First-principles data

According to PBE, Ga5SbP4As2 (Cm, #8) (remark: doubtful: it includes the strain energy of another functional's geometry) has a formation enthalpy of -0.19 eV/atom.

According to PET-OMat-S (machine-learned potential), MgCdZn2S4 (Amm2, #38) (biaxially strained by +2.4% in the (010) plane) has a mean atomic volume of 23.0 Å3/atom.

At the PBE level, NiTi (P21/m, #11) (biaxially strained by -4.5% in the (010) plane) shows a density of states N(E) averaged over approximately E_F ± 0.2 eV of 0.852 states/eV per atom, an average v_F of 1.859 10⁵ m/s, an energy relative to the unstrained structure of 36.34 meV atom⁻¹ and a mean in-plane stress (negative in compression) of -9.824 GPa.

According to MACE-MPA-0 (machine-learned potential), WHfO4 (Cmmm) (-1.2% biaxial strain in the (001) plane) (remark: doubtful: it relaxed to a cell whose proportions differ from the given one's by over 8%) has a mean atomic volume of 12.5 Å3/atom.

At the PW91 level, NbMnB2 (Amm2) (spins ferromagnetic) shows a density of states N(E) averaged over approximately E_F ± 0.4 eV of 0.512 states/eV per atom, a DOS spin polarization near E_F of 29.47 % and a highest spin moment of any atom of 1.999 Bohr magnetons.

At the PBEsol level, Hf3V2Al3 (P63/mcm, #193) (lattice fixed to that of Hf3Nb2Al3) shows a computed bandgap energy of 0.00 eV.

At the r2SCAN level, ordered In0.5Ga0.5As (P3m1, #156) (biaxially strained by +1.5% in the (11-20) plane) shows a strain component in the direction normal to (11-20) of -0.885 %.

According to PBE+D3(BJ), ZrTiSn2Se8 (P2/m, #10) has a mass density of 5.771 g cm⁻³, an average distance from each atom to its closest neighbor of 2.645 Å, a length of lattice vector a of 6.643 Å, a b-axis lattice constant of 3.702 Å, a lattice parameter c of 11.80 Å and a lattice angle β of the conventional cell of 91.22 deg.

At the revPBE level, Cs2CuAlCl6 (P4/mmm) shows a density of states N(E) averaged over approximately E_F ± 0.2 eV of 0.096 states/eV per atom.

At the PBE level, Ag3Li3Sn2 (Pmm2, #25) (remark: doubtful) shows a density of states N(E) averaged over approximately E_F ± 0.2 eV of 0.275 states/eV per atom.

According to PET-OMAD-S (machine-learned potential), Ga2AlAs3 (Imm2, #44) ([010] axis strained by +3%, remaining dimensions unchanged) (remark: without LO-TO splitting) has a maximum zone-center phonon frequency (no LO-TO splitting) of 333 cm^-1.

According to vdW-DF-cx, BaSnZr2O6 (P4/mmm, #123) (remark: doubtful: it includes the strain energy of another functional's geometry) has a formation enthalpy of -3.08 eV/atom.

At the LDA level, β-zinc pyrovanadate (C2/m, #12) (remark: doubtful) shows an electron band mass of 1.30 m0.

At the revTPSS level, SiIn (I-4m2, #119) (0.5 GPa) shows a density of states N(E) averaged over approximately E_F ± 0.2 eV of 0.465 states/eV per atom and an average v_F of 10.51 10⁵ m/s.

According to PBEsol, GaAlB2N4 (P3m1, #156) (ε_biax = -4.5% in the (0001) plane, all other strains zero) has an energy relative to the unstrained structure of 71.38 meV atom⁻¹ and a mean in-plane stress (negative in compression) of -33.11 GPa.

At the PBE level, Sc5Cr2C7 (Cmmm, #65) shows a net magnetization of 0.00 Bohr magnetons per atom.